## orthorhombic LaPt2Au2 intermetallic [Immm, No. 71]
r2SCAN meta-GGA results
volume per atom: 20.5 A^3/atom